At the LAK on r²SCAN geometries level, an O atom (bonded to 2 In and 1 Zn; 3.52 Å from the defect) at an O vacancy holding one H (charge -1; as H on metal; the missing O was bonded to 3 In and 1 Zn; nearest metals Zn at 1.5 Å, Zn at 1.7 Å, Zn at 1.8 Å, Zn at 2.4 Å and Zn at 3.2 Å) in amorphous InGaZnO4 (remark: such values missed their lab check; a learned potential made the glass; metals trap two of the electrons, and in HSE06 such forms are almost never as stable as charge +1; includes a lasting rearrangement of the glass) shows a quadrupole coupling C_Q of ¹⁷O of 4.39 MHz.